Calculated properties

WC run on Ti3CN2(001) (space group I4/mmm, no. 139), film 19.1 angstroms in thickness finished: density of states within about 0.2 eV of the Fermi level = 0.345 states/eV per atom
DFT-PBEsol run on InAl3, (0001) thin film, ~8 Å thick finished: work function = 3.94 eV
DFT-PBE run on ScTiCN (space group R3m, no. 160) finished: lattice constant a = 3.120 Å, lattice constant c = 15.46 Å, density = 4.544 g/cm³, mean distance to the nearest neighbour = 2.179 Å, shortest distance between two atoms = 2.146 Å
PBE+D3(BJ) run on SnSi (space group Pmma), (100) surface, 8.5 Å film, hydrogen-capped finished: work function = 4.08 eV